Simulation summary

Compound & Space group & Case & Theory & Result & expt. \\
\hline
InGaSb2 & P3m1 & [11-20] axis strained uniaxially by -3.6% & RPBE+D3 & calculated E_gap 0.00 eV & unstrained Ga0.5In0.5Sb (alloy, F-43m): band gap 0.43 eV \\
SiSn & R3m & - & SevenNet-0 (machine-learned potential) & E_f 0.16 eV per atom & - \\